Calculated properties

Q: What does optPBE-vdW give for ZnAl2SnN4 (space group #121)?
A: The electron effective mass m* is 0.19 mₑ.